Calculated properties

| Crystal | Space group | System | Functional | Result |
|---|---|---|---|---|
| BaFeRhAs2 | I-4m2 | (100) surface, 4.0 Å film | HSE12 | calculated band gap 0.00 eV |
| Sc6BSe5 | C2/m | Se(i)^0, supercell size: 36 atoms, reference: pure elements | GGA-PBEsol | defect formation energy 2.25 eV |